When intermetallic CaNi2Ga3 [#63] is calculated with the RPA on a reaction (on r²SCAN's orbitals), the RPA energy released on N2 uptake is 2.23 eV per molecule.

We ran the RPA on a reaction (on r²SCAN's orbitals) on TaMnGe (tantalum manganese germanide) [#189] and found that its RPA energy released on N2 uptake is 3.58 eV per molecule.

When TaCoB2 (tantalum cobalt boride) [#62] is calculated with the RPA on a reaction (on r²SCAN's orbitals, with some energies from r²SCAN) (remark: from its rivals), the RPA energy released on N2 uptake is 3.67 eV per molecule.

When sulvanite-type copper vanadium telluride [#215] (reaction: uptake_N2) is calculated with the RPA on a reaction (on r²SCAN's orbitals), the RPA energy released on N2 uptake is 0.89 eV per molecule.

We ran the RPA on a reaction (on r²SCAN's orbitals, with some energies from r²SCAN) on La3Ni4Si4 (lanthanum nickel silicide) [#71] (remark: from its rivals) and found that its RPA energy released on N2 uptake is 4.31 eV per molecule.